Simulation summary

Within r²SCAN, a Ga atom (bonded to 5 O; 3.84 Å from the defect) at an O vacancy holding one H (charge +1; as H on metal; the missing O was bonded to 1 In, 1 Ga and 2 Zn; nearest metals Zn at 1.8 Å, In at 2.2 Å, Zn at 2.3 Å, Zn at 3.0 Å and Ga at 3.1 Å) in a-InGaZnO₄ obtained at a quenching rate of 3 K ps⁻¹ (remark: not checked against measurements; a learned potential made the glass; without the cell's charged background, about 0.2 eV higher per unit of positive charge; with the core hole its sign may differ) is found to have a ΔEB(Ga 1s, initial state) with respect to the pristine-film Ga average of -0.16 eV and an initial-state ΔBE(Ga 1s) vs. the same atom without the defect of -0.08 eV.
The reaction O-H* + HfI4 → O-HfI3* + HI at a full inhibitor layer of trimethoxy(propyl)silane (bound by Si(nPr)(OMe)3 + H* → SiC5H13O2* + CH4O; 2.8 per nm²) on a-SiO₂ with an OH site density of 4.1 sites/nm² (surface cell area 1.45 nm²) was studied in r2SCAN+rVV10 (remark: not checked against measurements; one patch of a glass that a learned potential made; the slab has a lower form), where its ETS relative to the separated reactants equals 1.33 eV, its activation barrier from the adsorbed state equals 1.84 eV, its increase in TS energy caused by the inhibitor, relative to the uninhibited surface, each at its best site equals 2.14 eV, its reaction energy before product desorption, relative to the separated reactants equals 1.32 eV and its reaction energy from the separated reactants to the separated products equals 0.76 eV.